Calculated properties

Q: What does LAK on r²SCAN geometries give for an In atom (bonded to 5 O; to 4 O without the defect; 3.44 Å from the defect) at interstitial H (charge -1; as H on metal; nearest metals Zn at 1.7 Å, Zn at 1.7 Å, Ga at 2.8 Å, Zn at 3.0 Å and In at 3.1 Å) in amorphous phase of In-Ga-Zn-O with 5:1:6 cation stoichiometry (remark: such values missed their lab check, which had only other elements; a learned potential made the glass; usually not the lowest form at this charge)?
A: The quadrupole coupling C_Q of ¹¹⁵In is 262 MHz.

Q: What does LAK on r²SCAN geometries give for an O atom (bonded to 1 In and 2 Ga; 1.92 Å from the defect) at interstitial H (charge -1; as a hydroxyl; nearest metals Ga at 2.5 Å, In at 2.6 Å, Ga at 2.6 Å, In at 2.8 Å and Ga at 2.9 Å) in amorphous In-Ga mixed oxide with a molar In-to-Ga ratio of 1:2 (remark: such values missed their lab check; a learned potential made the glass; metals trap two of the electrons, and in HSE06 such forms are almost never as stable as charge +1; includes a lasting rearrangement of the glass)?
A: The quadrupole coupling C_Q of ¹⁷O is 4.22 MHz.

Task: estimate the HSE06 ΔSCF on r²SCAN+rVV10 geometries result for a C atom (in C2H7AlN; bonded to 3 H and C) of the adsorbed product of the step N-AlEt2* + NH3 → N-AlEt(NH2)* + C2H6 (earlier: AlEt3 monomer binds at N-H and loses Et as C2H6) on β-Si3N4(0001) (6.0 NH2/nm², 6.0 NH/nm²) (0.67 nm⁻² coverage) (remark: not checked against measurements; the product may have lower forms).
Answer: core-level C 1s binding-energy shift (relative to C bonded to 3 H and C in gaseous AlEt3) -1.34 eV

Task: estimate the HSE06 result for Ir_Si in alpha-quartz SiO2 (total magnetization (μB): 3 for q = 0, 2 for q = -1, metastable minimum for q = -1) (remark: such energies were too low in their lab check).
Answer: vertical emission energy if radiative (electron capture at charge 0) 2.43 eV, vertical photoionization energy (electron release from charge -1) 4.50 eV, vertical emission energy if radiative (hole capture at charge -1) 3.32 eV and vertical photoionization energy (hole release from charge 0) 5.39 eV

Q: What does r²SCAN-D4//ωB97X-D3(BJ) give for the gas-phase dissociative electron attachment e⁻ + ZnMe(SiMe3) → Zn(SiMe3)⁻ + CH3 (remark: not checked against measurements)?
A: The thermochemical threshold energy at 0 K is 2.03 eV.

Q: What does PBEsol + Landauer transport give for the fcc Cu(111) / 1 atomic plane of hcp Ru(0001) / fcc Cu(111) junction (listed from the bottom up, coherent, strained by up to 6.5%, close-packed rows parallel, the two leads aligned) (remark: the same calculation in r2SCAN missed its lab check on sharp joins of pure metals; an idealized interface; its magnetic state is unsure)?
A: The specific resistance is 0.346 fΩ m², the mean electron reflection probability is 27.9 % and the Landauer conductance per area is 0.8046 ×10¹⁵ S/m².

Task: estimate the HSE06 on r²SCAN geometries result for InP:C (F-43m, [C] = 1.2×10²¹ cm⁻³, 6.25% of the In sublattice) (periodic array of neutral dopants, at the undoped r2SCAN+rVV10 lattice, site symmetry 3m, no spin-orbit coupling) (remark: not checked against measurements; another form is close in energy, and other methods may prefer it; the valence band edge is ill-defined).
Answer: shift on doping of the lowest level into which the valence band edge splits (minority spin) -0.053 eV, spectral weight of the lowest level into which the valence band edge splits (minority spin) 55 %, shift on doping of the second-lowest level into which the valence band edge splits (minority spin) 0.188 eV, spectral weight of the second-lowest level into which the valence band edge splits (minority spin) 18 %, shift on doping of the third-lowest level into which the valence band edge splits (minority spin) 1.515 eV and spectral weight of the third-lowest level into which the valence band edge splits (minority spin) 8 %

Q: What does r2SCAN give for an extra N atom in amorphous TiSi (in one cell, at the most stable site, with nearby atoms Si 1.84, Ti 2.01, Ti 2.05, Ti 2.13, Ti 2.18, Ti 2.51 Å away, without zero-point energy) (remark: not checked against measurements; a site's energy may be too low, if the glass itself settled; a learned potential made the glass)?
A: The solution energy at the most stable site (per atom, from N2 gas) is -2.00 eV.

Task: estimate the HSE06 result for wurtzite-type GaN with calcium substituted on 25% and silicon on 25% of the cation sites (unstressed, disorder represented by a single Ga24Ca12Si12N48 quasirandom cell) (remark: this method missed its lab check).
Answer: computed band gap (counting any defect levels) 2.64 eV

Task: estimate the scalar-relativistic r²SCAN result for the Be + As system (two neutral atoms in free space) (lowest-energy state found, ratio of the interatomic potential to the unscreened nuclear repulsion) (remark: not checked against measurements).
Answer: screening function (0.8 Å apart) 0.0272, screening function (0.9 Å apart) 0.0201, screening function (1 Å apart) 0.0149, screening function (1.1 Å apart) 0.0110, screening function (1.2 Å apart) 0.00790 and screening function (1.3 Å apart) 0.00544

Task: estimate the transition-state theory on optB88-vdW//r²SCAN+rVV10 (no better than guessing on published processes) result for the initial uptake of RuO4 after the inhibitor pivalic acid (100 Pa; a full layer wherever it stays) on bare TiN(100) substrate compared with an amorphous Si3N4 substrate exposing 4.3 NH2 and 4.3 NH sites per nm² (gas-phase precursor at a pressure of 10 Pa) (remark: r2SCAN+rVV10 missed its lab check on sticking probabilities; first steps on ideal surfaces, not a film's selectivity; one patch of a glass that a learned potential made; the limits are for a further step that takes 1 s or no time; the slab has a lower form; this approach missed its lab check on selectivity; uptake on Si3N4 is rough; uptake on TiN(100) is rough).
Answer: lower limit of log10 of the uptake rate on TiN(100) over that on Si3N4 (150 °C) 2.8 and upper limit of log10 of the uptake rate on TiN(100) over that on Si3N4 (150 °C) 13.8

Task: estimate the r²SCAN ΔSCF on r²SCAN+rVV10 geometries result for a surface Ta atom (bonded to H and 5 N, and to Si of the adsorbate; 0.6 Å below the adsorbate-free surface's top heavy atom; one of 2 alike) beside reacted Si2H6 (split into 2 × SiH3 (on Ta)) on TaN(100) (cubic, clean, distorted) (0.65 nm⁻² coverage) (remark: its lab check passed, but had no case like this; the thin slab distorts; the surface is metastable, as it has a lower form; the slab is probably too thin, so it may be 0.4 eV off; its calibration, in a metal, may not carry over; other products may be lower).
Answer: core-level Ta 4f7/2 binding energy (from the Fermi level, calibrated to one measured line) 23.78 eV